Compound & Space group & System & Functional & Remark & Result \\
\hline
Ba$_2$CrNbS$_6$ & C2/m & V$_{Ba}$ migration, ion charge: 2, path: the easiest & HSE06 on a learned potential's paths & - & activation energy for migration 1.39 eV \\
diamond cubic Si & Fd$\bar{3}$m & substitutional Au atom adjacent to a substitutional C atom & DFT-HSE06 & - & M$_{tot}$ (q = +1) 0 μB; M$_{tot}$ (q = 0) 1 μB; M$_{tot}$ (q = -1) 2 μB \\
Gd2BiO2 & I4/mmm & (101) surface, ending in half a plane of Bi over O & DFT-r2SCAN & - & electron work function 3.44 eV \\
(021) MgNbF$_6$ surface & C2/m & terminated by half a layer of F over half a layer of Mg, F, half a layer of F and Nb & DFT-r2SCAN & - & filled surface-state position with respect to the VB maximum 0.24 eV; E$_{CBM}$ − E$_{SS}$ (lowest unoccupied surface state) 0.20 eV; direction-averaged surface stress (tensile positive) 0.2 N/m \\
(110) Ag$_3$Hg$_2$In$_3$Te$_8$ surface & P$\bar{4}$ & terminated by Ag$_2$In$_2$Te$_4$ over AgHg$_2$InTe$_4$, from the bulk band edges & r2SCAN+rVV10 & - & CBM depth below vacuum 4.83 eV \\
Y$_2$Hf$_2$O$_5$Se$_2$ & I4/mmm & O monovacancy, 8g site at (0, 0.5, 0.1), under growth conditions most favorable to the defect & r2SCAN with HSE06 band edges & further charges may be stable & E$_f$(q = +2, E$_F$ = E$_{VBM}$) -1.09 eV; E$_f$(q = +1, E$_F$ = E$_{VBM}$) -0.29 eV; E$_f$(q = 0, E$_F$ = E$_{VBM}$) 1.09 eV \\
Ag$_2$ZnSnTe$_4$ & I$\bar{4}$ & Zn monovacancy & r2SCAN+rVV10 with HSE06 band edges & - & (0/-1) thermodynamic transition level above the valence band edge 0.04 eV; (0/-1) thermodynamic transition level below the conduction band edge 0.84 eV; (-1/-2) thermodynamic transition level above the valence band edge 0.17 eV; (-1/-2) thermodynamic transition level below the conduction band edge 0.71 eV \\
ScSiSe$_3$ & R$\bar{3}$ & interstitial H & DFT-HSE06 & - & (+1/-1) thermodynamic transition level above the valence band edge 1.36 eV; (+1/-1) thermodynamic transition level below the conduction band edge 0.67 eV \\
HfZrO$_4$ & P$\bar{4}$m2 & Al on the Hf site & r2SCAN with HSE06 band edges & further charges may be stable & (+1/-1) thermodynamic transition level above the valence band edge 1.27 eV; (+1/-1) thermodynamic transition level below the conduction band edge 4.69 eV \\
wurtzite AlSb & P63mc & Al on Sb's site & r2SCAN+rVV10 with HSE06 band edges & further charges may be stable & (-1/-2) thermodynamic transition level above the valence band edge 0.84 eV; (-1/-2) thermodynamic transition level below the conduction band edge 0.79 eV \\
BiInSe$_3$ & R3m & Se-on-Bi antisite, in the growth environment that most promotes this defect & r2SCAN+rVV10 with HSE06 band edges & - & E$_f$(q = +1, E$_F$ = E$_{VBM}$) 0.47 eV; E$_f$(q = 0, E$_F$ = E$_{VBM}$) 1.09 eV; E$_f$(q = -1, E$_F$ = E$_{VBM}$) 1.47 eV; E$_f$(q = -2, E$_F$ = E$_{VBM}$) 2.69 eV; E$_f$(q = -3, E$_F$ = E$_{VBM}$) 3.34 eV \\
Rb4Mg3H10 & Cmce & Cu on Mg's site, site 8f at 0 0.12 0.84 & r2SCAN with HSE06 band edges & further charges may be stable & unpaired-electron count n$_{unp}$ at a net charge of +3 0.00; unpaired-electron count n$_{unp}$ at a net charge of +1 0.00; unpaired-electron count n$_{unp}$ at a net charge of 0 1; unpaired-electron count n$_{unp}$ at a net charge of -1 0.00 \\